Simulation summary

At the a dielectric-dependent hybrid+SOC level, KNbO3/PbHfO3 on KNbO3(001) (remark: this method failed a lab check: barrier for electrons) shows a barrier height for electrons going from the first layer to the second layer of 0.872 eV. According to HSE06+SOC, GaN/Al0.375Ga0.625N on Al0.375Ga0.625N(0001) has a barrier height for electrons going from the first layer to the second layer of 0.426 eV, a theoretical band gap E_g of the first layer of 3.276 eV and a theoretical band gap E_g of the second layer of 4.030 eV. At the HSE06+SOC level, the interface of Cd0.9375Mg0.0625S0.125Te0.875 with Cd0.5Hg0.5Te, strained to CdTe (001) shows a barrier height for electrons going from the first layer to the second layer of -0.459 eV, a barrier height for holes going from the first layer to the second layer of -0.297 eV, a theoretical band gap E_g of the first layer of 1.181 eV and a theoretical band gap E_g of the second layer of 0.425 eV. According to HSE06+SOC, Si/Si0.625Ge0.375 on Si0.25Ge0.75(001) has a barrier height for electrons going from the first layer to the second layer of 0.315 eV, a barrier height for holes going from the first layer to the second layer of -0.178 eV, a theoretical band gap E_g of the first layer of 0.627 eV and a theoretical band gap E_g of the second layer of 0.765 eV.